{"compound": "Pd8AuBi2", "space_group": "Imm2", "method": "r2SCAN", "CIELAB lightness": 82, "CIE 1976 a* coordinate": 0.00, "CIELAB b*": 5, "chroma C*": 5}
{"compound": "CaRuGe3", "space_group": "I4mm", "method": "r2SCAN", "CIELAB lightness": 79, "CIE 1976 a* coordinate": 2, "CIELAB b*": 8, "chroma C*": 8}
{"compound": "Hf4GeC3", "space_group": "P63/mmc", "method": "r2SCAN", "CIELAB lightness": 75, "CIE 1976 a* coordinate": 1, "CIELAB b*": 2, "chroma C*": 3}
{"compound": "RhIr2InB", "space_group": "P4/mmm", "method": "r2SCAN", "CIELAB lightness": 80, "CIE 1976 a* coordinate": -2, "CIELAB b*": 5, "chroma C*": 5}
{"compound": "ScIrGa5", "space_group": "P4/mmm", "method": "r2SCAN", "CIELAB lightness": 79, "CIE 1976 a* coordinate": -2, "CIELAB b*": 4, "chroma C*": 4}
{"compound": "La2Ir4AsP3", "space_group": "P-4m2", "method": "r2SCAN", "CIELAB lightness": 73, "CIE 1976 a* coordinate": 0.00, "CIELAB b*": 5, "chroma C*": 5}
{"compound": "La3PdIn11", "space_group": "P4/mmm", "method": "r2SCAN", "CIELAB lightness": 88, "CIE 1976 a* coordinate": -2, "CIELAB b*": 5, "chroma C*": 5}
{"compound": "PrTl3", "space_group": "Pm-3m", "method": "r2SCAN", "CIELAB lightness": 87, "CIE 1976 a* coordinate": -3, "CIELAB b*": 8, "chroma C*": 8}
{"compound": "La2Pd3PtAs4", "space_group": "P-4m2", "method": "r2SCAN", "CIELAB lightness": 73, "CIE 1976 a* coordinate": -2, "CIELAB b*": 0.00, "chroma C*": 2}
{"compound": "Sr2Zn3SnGe4", "space_group": "P-4m2", "method": "r2SCAN", "CIELAB lightness": 80, "CIE 1976 a* coordinate": 2, "CIELAB b*": -1, "chroma C*": 2}
{"compound": "MnVS4", "space_group": "P2/m", "method": "r2SCAN+rVV10", "CIELAB lightness": 68, "CIE 1976 a* coordinate": -2, "CIELAB b*": 0.00, "chroma C*": 2}
{"compound": "BaAg3In2", "space_group": "P6/mmm", "method": "r2SCAN", "CIELAB lightness": 86, "CIE 1976 a* coordinate": -2, "CIELAB b*": 6, "chroma C*": 6}
{"compound": "Sc2Pd3In", "space_group": "P-3m1", "method": "r2SCAN", "CIELAB lightness": 67, "CIE 1976 a* coordinate": 13, "CIELAB b*": 8, "chroma C*": 16}
{"compound": "Li2Pr2Ge3", "space_group": "Cmcm", "method": "r2SCAN", "CIELAB lightness": 75, "CIE 1976 a* coordinate": -1, "CIELAB b*": 3, "chroma C*": 3}
{"compound": "ZnGa4", "space_group": "P4/mmm", "method": "r2SCAN", "CIELAB lightness": 93, "CIE 1976 a* coordinate": -1, "CIELAB b*": 2, "chroma C*": 2}
{"compound": "La12Ni6Ga", "space_group": "Im-3", "method": "r2SCAN", "CIELAB lightness": 80, "CIE 1976 a* coordinate": 0.00, "CIELAB b*": 4, "chroma C*": 4}